DFT results

## As₂Fe₄Sc (001) surface (P4₂/mnm), 9.3 Å film
r²SCAN results
remark: doubtful
work function Φ: 4.32 eV